formula	space group	case	functional	remark	result
amorphous Ga-Zn mixed oxide with a molar Ga-to-Zn ratio of 5:1	-	Ga atom (bonded to 4 O; 3.11 Å from the defect) at interstitial H (charge -1; as H on metal; nearest metals Ga at 1.6 Å, Ga at 1.7 Å, Ga at 2.8 Å, Ga at 3.0 Å and Ga at 3.1 Å)	LAK on r²SCAN geometries	such values missed their lab check; a learned potential made the glass; usually not the lowest form at this charge	⁷¹Ga QCC (C_Q) 22.8 MHz
amorphous oxide with a metal composition of In:Ga:Zn = 2:1:3	-	Zn atom (bonded to 4 O; 2.40 Å from the defect) at an O vacancy (charge +2; the missing O was bonded to 2 Ga and 2 Zn; nearest metals Ga at 1.9 Å, Zn at 2.4 Å, Ga at 2.4 Å, Zn at 2.5 Å and Zn at 3.6 Å)	DFT (r2SCAN)	such values missed their lab check; a learned potential made the glass; includes a lasting rearrangement of the glass	QCC C_Q for Zn-67 -21.1 MHz; η (EFG) 0.33
hydroxylated α-Al2O3(0001), with 15.3 bridging OH per nm²	-	reaction O-SiH(NMe2)2* + H2O → O-SiH(NMe2)(OH)* + HNMe2 (co-reactant's ligand exchange; following O-H* + SiH(NMe2)3 → O-SiH(NMe2)2* + HNMe2; the grafted Si is bonded to one O of the surface), 1.37 nm² cell	HSE06-D3(BJ)//r²SCAN+rVV10	not checked against measurements	E(pre-reaction complex) − E(surface) − E(gas-phase reactant) -0.66 eV; reaction energy from separated reactants to separated products -0.64 eV; energy of reaction with all products still adsorbed, relative to the isolated reactants -1.31 eV; desorption energy of the gaseous byproduct 0.67 eV
PhMe adsorbed on Mo(110)	-	-	detailed balance with unit sticking on rev-vdW-DF2	this method missed its lab check on binding energies	log10 of the desorption rate constant in s⁻¹ at 400 °C -1.2
β-Si3N4(0001) with NH2 and NH coverages of 6.0 and 6.0 nm⁻²	-	band of the symmetric C-H stretch of CH3 bonded to N (mixed with the C-H stretch of CH2 bonded to C and N; one mode per cell) at the reacting site before the step N-Hf(NH2)(NEtMe)2* + NH3 → N-Hf(NH2)2(NEtMe)* + HNEtMe (earlier: Hf(NEtMe)4 binds at N-H and loses NEtMe as HNEtMe, then NH3 replaces the grafted group's NEtMe with NH2, releasing HNEtMe), 1.5 nm² per periodic cell	DFT (PBEsol)	not checked against measurements	IR intensity per cell from the dynamic dipole normal to the surface 110 km/mol
GaN (gallium(III) nitride)	#186	H interstitial at a threading edge dislocation, Burgers vector 1/3⟨11-20⟩, line along [0001], glide plane (1-100), core structure: 8 ring, one defect per 10.4 Å of line	DFT (r2SCAN)	-	nearest-neighbor distance of H in bulk, q = +1 1.01 Å; Lowdin charge of H, bulk defect in charge state +1 0.24 e
incorporated water (one molecule, as H2O or two hydroxyls) in low-density InGaZnO4 glass (ρ = 5.53 g·cm⁻³)	-	Fermi level at EC, referenced to water vapour	DFT (r2SCAN)	a learned potential made the glass; not checked against measurements, and a related check on crystals missed; without dispersion	spread (standard deviation) of the formation energy across near-void sites, charge state 0, dissociated into two hydroxyls 0.31 eV
otherwise H-terminated Ge(001)-(2×1)	-	reaction Cl* + H* → HCl(g) (recombinative desorption) at neighbouring atoms of two dimers in one row (Ge-Cl and Si-H), in-plane supercell area 2.56 nm²	RPBE//r²SCAN+rVV10	r2SCAN+rVV10 missed its lab check on barriers; no saddle was found	activation energy 2.03 eV
one adsorbed Ir atom at a B-type step (triangular microfacet) of Ir(111) with an alternating Ir–Ni step edge	-	-	RPBE	the same calculation in r2SCAN+rVV10 missed its lab check on barriers; the adatom is metastable, as it's lower once it enters or rearranges the surface; the added element's arrangement is assumed	ΔEES for the exchange mechanism, ETS(descent) − ETS(terrace) -0.189 eV
single In adatom on hydroxylated monoclinic HfO2(-111), with 2.3 terminal OH and 2.3 bridging OH per nm²	-	non-reacted adsorption configuration	HSE06+D3(BJ)//r²SCAN+rVV10	the same calculation in r2SCAN+rVV10 missed its lab check	energy released on adsorbing a free atom from vacuum (positive if exothermic) 1.53 eV
WC (tungsten monocarbide)	#187	interstitial Sn	PBEsol on r²SCAN geometries	not checked against measurements; it pushes an atom of C off its site	E_sol(Sn) vs. bulk Sn 13.68 eV
monoclinic zirconium oxide	#14	substitutional Au on the Zr site, net spin moment: 1 μB for charge 0, 0 μB for charge -1	hybrid DFT (HSE06)	one charge is never the lowest (negative U); from an extrapolated curve; such values missed their lab check	structural relaxation energy of the q = 0 state from the atomic positions of the q = -1 state 1.26 eV; Huang-Rhys parameter for charge state 0, from the relaxed geometry of charge state -1 32
thermal atomic layer deposition of Mo5Si3 from MoF5, followed by SiHCl3 and then H2, on the Si-terminated Mo5Si3(110) surface	-	doses: 10 Pa for 2 s then 100 Pa for 10 s then 100 Pa for 10 s, with 5 s purges	a mean-field microkinetic model on r²SCAN+rVV10//rev-vdW-DF2 (worse than guessing on published processes)	this model missed its lab check; growth from the precursor alone may be false; saturation is unsure, as dense layers rebuild the surface; no growth of Mo5Si3; that may be false, as this functional puts deposition too far uphill	net growth per cycle (GPC) of Mo at 100 °C 0.00 atoms/nm²; net growth per cycle (GPC) of Si at 100 °C 0.00 atoms/nm²; net growth per cycle (GPC) of Mo at 300 °C 0.00 atoms/nm²; net growth per cycle (GPC) of Si at 300 °C 0.00 atoms/nm²; net growth per cycle (GPC) of Mo at 400 °C 0.00 atoms/nm²; net growth per cycle (GPC) of Si at 400 °C 0.00 atoms/nm²
cation-codoped polar orthorhombic HfO2 containing Mg (3.12% of cation sites) and W (3.12% of cation sites)	-	unstressed, one Hf30MgWO64 SQS, uniform polarization inversion, SA-type oxygen displacement across the cation planes, Pbcm structure on the path	DFT (LDA)	the same calculation in r2SCAN+rVV10 missed its lab check; real films switch at far lower fields	intrinsic switching field from the maximum slope of the energy path, forward 19.4 MV/cm; theoretical intrinsic coercivity from the steepest slope of the polarization-reversal path, backward 20.4 MV/cm
Ti5Si3 (pentatitanium trisilicide)	#193	substitutional Ca on the Si site, chemical potentials bounded by the elemental phases or spontaneous vacancy formation, competing compounds not considered	PBEsol on r²SCAN geometries	not checked against measurements	solution energy of Ca under Ti-rich conditions, relative to bulk Ca 3.83 eV; solution energy of Ca under Si-rich conditions, relative to bulk Ca 6.06 eV
Ge at the Σ5 (001) twist grain boundary in fcc Cu	-	most stable site, one solute atom per 0.64 nm²	DFT (r2SCAN)	-	solute-to-nearest-Cu distance for the Ge solute 2.36 Å; net atomic charge of the Ge solute (Bader) -0.02 e; Voronoi volume VV of solute Ge 12.6 Å³
SiC (carborundum)	#216	Ge substituting for Si at the C core of the Lomer edge dislocation, Burgers vector 1/2⟨110⟩, line along ⟨110⟩, glide plane (001), core structure: 5/7 ring, one defect per 12.3 Å of line	dielectric-dependent r²SCAN hybrid on r²SCAN geometries	the same calculation in r2SCAN missed its lab check in Si; the crystal between the cell's cores is strongly sheared	Eb to the dislocation (q = 0, Eb > 0 attractive) 0.60 eV
amorphous oxide with a metal composition of In:Ga:Zn = 3:1:1	-	O atom (bonded to 3 In and 1 Ga; 3.65 Å from the defect) at an O vacancy (charge 0; the missing O was bonded to 2 In and 2 Zn; nearest metals Zn at 1.5 Å, In at 1.9 Å, In at 2.3 Å, Zn at 2.3 Å and Zn at 3.5 Å)	DFT (r2SCAN)	such values missed their lab check; a learned potential made the glass; it may ionize in a larger cell	electric quadrupole coupling constant C_Q of the O-17 nucleus -3.77 MHz; η (EFG) 0.89
amorphous SiO2 surface with 1.4 free OH/nm²	-	etch step (*O)Si(OH)3 + H2O(g) → *OH + Si(OH)4(g) (H2O breaking the last Si-O back bond; once the site has reacted with 2 H2O), four-coordinate Si site, Si-O = 1.61/1.63/1.63/1.63 Å in the initial state, 1.63 Å bond dissociates, 1.45 nm² periodic cell	r²SCAN+rVV10	one patch of a glass that a learned potential made; one site of one small amorphous model; the reference surface relaxed to a lower form; the surface is metastable, as it has a lower form	new O-H bond length in the product 0.96 Å
O at the fcc Ag Σ5 (210)[001] symmetric tilt GB	-	solute concentration at the boundary of 1 atom/0.75 nm²	DFT (PBEsol)	only its sign in r2SCAN was checked against measurements	Δ(2γ_int) per solute atom in the Rice-Wang model, solute in the as-cleaved position (negative = embrittling) -0.45 eV
elementary step *SiClI3 → *SiI3 + *Cl on the Ni/Si-terminated (010) facet of NiSi in the cell setting with b < a < c	-	-	harmonic transition-state theory on r²SCAN+rVV10//rev-vdW-DF2	the same calculation in rev-vdW-DF2 missed its lab check on barriers; an adsorbate has partly split; it probably has a faster way to split; only an estimate, as no saddle converged; a reactant or product has no intact minimum	log10 of the backward rate constant in site⁻¹ s⁻¹ at 300 °C and unit coverages 1.1
m-HfO2(010) between two W(110) contacts (5.6 extra O/nm²)	-	added O atom (bonded to 3 W at 2.07 to 2.19 Å and 2 Hf at 2.28 to 2.78 Å; 1.3 Å outside the electrode's outer plane) at interstitial O (1.3 Å outside the electrode's outer plane) in a stack	LAK ΔSCF on r²SCAN geometries	atoms' shifts narrowly missed their lab check; one small model of the interface; the oxide's binding energies are probably too high	O 1s BE (vs. EF, calibrated to one measured line) 530.98 eV
Ga interstitial near the amorphous HfO2/amorphous In3GaZn2O8 interface	-	3.5 Å into the amorphous HfO2 from interface 1, bonded to 5 O at charge +3, bonded to 1 Hf + 3 O at charge +1, Fermi level at the VBM of amorphous In3GaZn2O8, against α-Ga	HISS	one site in one model; not converged with the cell's size; a hybrid's energy for a metal is a doubtful reference; not checked against measurements	E_f (q = +3) -8.88 eV; E_f (q = +2) -4.87 eV; E_f (q = +1) -2.03 eV
pristine (110) surface of rutile SnO2	-	ordered monolayer of the carboxylic acid C13H10O2 (R-COOH → RCOO* + H*, R = biphenyl-4-yl, H* on a surface anion), areal density 2.33 nm⁻², 1-molecule supercell	r²SCAN+rVV10 on rev-vdW-DF2 geometries	not checked against measurements; sensitive to the slab's thickness	energy change per molecule on reaction of the gas with the uncoated surface (negative if energy is released) -3.34 eV